[r²SCAN] tetragonal YCu4Al8 (space group I4/mmm): Re εr at 633 nm wavelength = -2.8, ε″(633 nm) = 34